First-principles data

## orthorhombic ZrTi2MoGe8 [#21]
PET-OMAD-S (machine-learned potential) results
V/N: 16 A^3/atom